Computed values

r²SCAN+rVV10 predicts that the aluminum oxide Al2O3 (R-3m) has a magnetization M of 0.00 μB/atom.

DFT-r2SCAN predicts that the lithium tin selenide LiSn4Se8 (R-3m) has a magnetization M of 0.00 μB/atom.

r²SCAN+rVV10 gives La2NdAlBr3 (P4/mmm) (remark: 4f moments left out) a magnetization M of 0.00 μB/atom.

HSEsol predicts that LiGdHg16Be2Se20 (P-4) has a magnetization M of 0.17 μB/atom.

r²SCANh predicts that Ag15ZnGeP15N32 (I-4) has a magnetization M of 0.00 μB/atom.

DFT-r2SCAN gives NiSn intermetallic (P6/mmm) a magnetization M of 0.00 μB/atom.

DFT-r2SCAN predicts that Ba2SrWO6 (C2/m) has a magnetization M of 0.00 μB/atom.

r²SCAN+rVV10 predicts that TlSbSi2Se6 (C2/c) has a magnetization M of 0.00 μB/atom.

DFT-r2SCAN gives LaMoN3 (R-3c) a magnetization M of 0.00 μB/atom.

r²SCAN+rVV10 predicts that the hafnium nickel antimonide Hf2NiSb2 (I-42d) has a magnetization M of 0.00 μB/atom.

r²SCAN+rVV10 predicts that the yttrium silver telluride YAg5Te4 (P-1) has a magnetization M of 0.00 μB/atom.

DFT-r2SCAN predicts that MnUO4 (Pbcn) has a magnetization M of 0.83 μB/atom.

r²SCAN+rVV10 predicts that tetragonal perovskite NaTaO3 has a magnetization M of 0.00 μB/atom.

DFT-PBEsol gives the cesium thorium telluride CsTh2Te3 (P-3m1) a magnetization M of 0.00 μB/atom.

DFT-r2SCAN gives the calcium chromium nitride Ca2CrN3 (C2/c) a magnetization M of 0.00 μB/atom.

DFT-r2SCAN gives AgMgAuHfO4 (Pmma) a magnetization M of 0.00 μB/atom.

r²SCAN+rVV10 predicts that CuGeSbTe (P3m1) has a magnetization M of 0.00 μB/atom.

DFT-r2SCAN predicts that LiGd2SiB3O10 (Pc) has a magnetization M of 0.00 μB/atom.

r²SCAN+rVV10 gives SiN2 (Pa-3) a magnetization M of 0.00 μB/atom.

HSE06+D3 predicts that CsInBr3 (P21/c) has a magnetization M of 0.00 μB/atom.

DFT-r2SCAN gives NbFeOsAl intermetallic (F-43m) a magnetization M of 0.00 μB/atom.

DFT-r2SCAN gives the iron telluride Fe3Te4 (R-3) (remark: the magnetic order is undecided) a magnetization M of 1.02 μB/atom.

HSE06+D3 gives Ba2AsF (P21/c) a magnetization M of 0.00 μB/atom.

r²SCAN+rVV10 predicts that the lithium neodymium chloride LiNdCl4 (I41/a) (remark: 4f moments left out) has a magnetization M of 0.00 μB/atom.

DFT-r2SCAN predicts that the scandium indium aluminum oxide ScInAl2O6 (P-3m1) has a magnetization M of 0.00 μB/atom.

DFT-r2SCAN predicts that TlOCN (Ima2) has a magnetization M of 0.00 μB/atom.

DFT-r2SCAN gives RbSc15O4 (P-3m1) (remark: the magnetic order is undecided) a magnetization M of 0.40 μB/atom.

DFT-r2SCAN predicts that the potassium magnesium palladium sulfide K2MgPd3S2 (P-3m1) has a magnetization M of 0.00 μB/atom.

DFT-r2SCAN gives Sc2Zr6N7 (Fm-3m) a magnetization M of 0.00 μB/atom.

DFT-r2SCAN predicts that BaBe2N2 (I4/mcm) has a magnetization M of 0.00 μB/atom.

DFT-HSE06 predicts that Cu4Ga4Si7P12S4 (P-4) has a magnetization M of 0.00 μB/atom.

DFT-r2SCAN predicts that the strontium tin telluride SrSnTe2 (P-3m1) has a magnetization M of 0.00 μB/atom.